r2SCAN+rVV10 predicts that the neutral O interstitial (Oᵢ) in La₃Ru₂Zn₉ [#12] (28-atom cell) has a mean density of states in a window of roughly ±0.4 eV centred on E_F of 0.535 states/eV per atom.
r²SCAN predicts that Bi substituting for Sb (Bi(Sb)) in copper(I) hexafluoroantimonate [#225] (1 in 4) has a mean density of states in a window of roughly ±0.4 eV centred on E_F of 0.213 states/eV per atom, a spin polarisation of the electronic states near the Fermi level of -87.20 %, a net μ_spin per cell of 2 μ_B and a max. atomic spin moment m_s of 0.546 μ_B.